Relaxed structures from a DFT study of the aqueous cleavage of the Si-O bond of Si(OH)2F-OSiH3 (a cluster model of SiO2) by HF2⁻; 1 further explicit water

They can include metastable forms and fragments. Learned potentials proposed many of the starting structures.

The reactants' complex (3 F, 8 H, 4 O and 2 Si atoms, charge -1, singlet), relaxed in B3LYP-D4 in a continuum of water:
17
pbc="F F F"
O -1.039 0.146 1.074
Si 0.381 0.45 0.369
O 1.012 -0.747 -0.514
F 0.185 1.737 -0.595
O 1.445 0.861 1.51
Si 3.01 0.777 2.03
F -0.291 -1.842 -2.426
F -2.535 -1.416 -2.508
O -3.234 0.026 -0.388
H -1.874 0.107 0.519
H 0.496 -1.172 -1.259
H 3.317 -0.607 2.461
H 3.926 1.174 0.934
H 3.152 1.707 3.172
H -1.446 -1.624 -2.473
H -3.494 0.907 -0.699
H -3.012 -0.484 -1.207

The products' complex (3 F, 8 H, 4 O and 2 Si atoms, charge -1, singlet), relaxed in B3LYP-D4 in a continuum of water:
17
pbc="F F F"
O 0.665 -1.078 1.883
Si 1.411 0.25 1.189
O 1.763 0.36 -0.447
F 2.962 -0.412 1.503
O -0.125 0.541 -2.335
Si -1.649 1.021 -1.931
F 1.779 1.526 2.155
F -0.106 0.921 0.873
O -1.758 -2.127 1.052
H 0.566 0.479 -1.624
H 2.631 0.017 -0.705
H -1.673 2.364 -1.299
H -2.325 0.056 -1.026
H -2.404 1.075 -3.207
H -0.904 -1.724 1.332
H 1.277 -1.759 2.198
H -2.11 -1.511 0.392

An intermediate (3 F, 8 H, 4 O and 2 Si atoms, charge -1, singlet), relaxed in B3LYP-D4 in a continuum of water:
17
pbc="F F F"
O 1.312 2.241 -0.312
Si 0.934 0.639 -0.024
O 0.412 0.104 1.489
F 2.531 0.352 0.448
O 1.039 -0.479 -1.255
Si -0.031 -1.082 -2.348
F -0.748 0.968 -0.457
F 1.677 -0.885 3.318
O -2.356 0.078 1.563
H 0.557 2.764 -0.617
H -0.561 0.052 1.636
H -0.515 -0.035 -3.281
H -1.195 -1.719 -1.684
H 0.69 -2.115 -3.132
H 1.179 -0.476 2.552
H -2.195 0.402 0.657
H -2.73 -0.809 1.448
